At the MACE-MPA-0+D3(BJ) (machine-learned potential) level, AgCs2CuNa4O4 (#65) shows a B_0 of 37 GPa.
At the HSE06 level, the AlW2 (11-20) surface (#164) (6.6 Å thick film) shows a calculated band gap of 0.00 eV.